First-principles data

Calculations on Ta₂IrO₇ (space group P2₁/c) with r2SCAN+rVV10 yield an average volume per atom of 11.4 Å³/atom.
Calculations on the (111) facet of barium iodide (BaI₂) (space group Fm3̄m) with r²SCAN yield a surface energy γ of 0.14 J m-2.
With r2SCAN+U, we obtain for Tc₃MnCa₂O₉ (space group Pnma) a magnetic moment per atom of 0.00 Bohr magnetons per atom.
Calculations on ordered Cs₁.₅Na₀.₅Ga₂Te₃ (space group C2/m) with r2SCANh yield a formation energy per atom of -0.86 eV/atom.